* Al₂CaMg₂Se₆ (P1): optPBE-vdW (remark: doubtful: the cell and its end members may not have kept one structure) enthalpy of mixing ΔH_mix from the R3 end members Mg₃Al₂Se₆ and Ca₃Al₂Se₆ 21.69 meV per atom